Crystal & Space group & Theory & Remark & Formation energy from the elements [eV per atom] \\
\hline
Y3Pd3Zn2Cd & Amm2 & PET-MAD-S 1.6 (machine-learned potential) & - & -0.77 \\
Ni$_4$LaGe$_2$ & #140 & MACE-MPA-0 (machine-learned potential) & - & -0.50 \\
CdSnSCl2 & Cmcm & MS-B86bl & doubtful: it includes the strain energy of another functional's geometry & -0.71 \\
In$_6$GaAlN$_6$As$_2$ & #8 & LDA & doubtful: it includes the strain energy of another functional's geometry & -0.19 \\